First-principles data

At the DFT (r2SCAN) level, a (001)-oriented surface of Ba₄Ir₉Rh₁₄Tb₈ in P2/m (another termination) shows an E_surf of 0.96 J/m².

At the r2SCAN+rVV10 level, a (221)-oriented surface of Bi₂K₆O in C2/c shows an E_surf of 0.34 J/m².

At the DFT (PBEsol) level, the (001) surface of Ba8Ga3 in P-1 (remark: perhaps lowered by a distortion) shows an E_surf of 0.42 J/m².

At the DFT (r2SCAN) level, a (100)-oriented surface of CuO₈Sc₅ in C2 shows an E_surf of 2.01 J/m².

At the DFT (r2SCAN) level, a (114)-oriented surface of AlGa₂Mn₅ in I4/mmm shows an E_surf of 1.36 J/m².

According to DFT (r2SCAN), the (11-21) surface of La3Ni2RhZn3 in P-62m (no spin) has an E_surf of 0.99 J/m².

At the DFT (r2SCAN) level, a (01-18)-oriented surface of Al₃BC₃ in R3c shows an E_surf of 2.06 J/m².

According to DFT (r2SCAN), a (100)-oriented surface of Er₃NZn in Pnma has an E_surf of 1.45 J/m².